Computed values

crystal  case  theory  remark  Si-S distance at the transition state (a bond that the reaction forms) [Å]  N-H distance at the transition state (a bond that the reaction forms) [Å]  sulfur–hydrogen separation in the transition state for the bond that breaks [Å]  silicon–nitrogen separation in the transition state for the bond that breaks [Å]  lower bound for the imaginary wavenumber at the transition state [cm⁻¹]
β-Si3N4(0001) with 6.0 NH2 and 6.0 NH per nm²  etch step (*N)SiF3 + H2S(g) → *NH + SiF3(SH)(g) (H2S breaking the last Si-N back bond; once the site has reacted with 2 HF; the site also has a dative bond), 1.50 nm² cell  r²SCAN+rVV10  other bonds change too; the reference surface relaxed to a lower form  3.47  1.31  1.72  1.86  991